Computed values

W2IrNi in Pmm2, -3% uniaxial strain along [100] by PET-OMat-S (machine-learned potential) (remark: without LO-TO splitting) => ω_max(Γ) 224 cm⁻¹
hexagonal Ti₄ZnInP₂ in P6̄m2, #187 by PBEsol (remark: without LO-TO splitting) => ω_max(Γ) 435 cm⁻¹